[r²SCAN+rVV10] CsK2MoS4 (Fmm2): splitting between the top valence band and the next same-spin band = 0.00 eV